With HSE, we obtain for Sr2NiF6 [P-3m1] a volume of 12.8 Å³/atom. With r²SCAN-L, we obtain for Ti3Pd3Ge2Si [P-62m] a volume of 15.4 Å³/atom.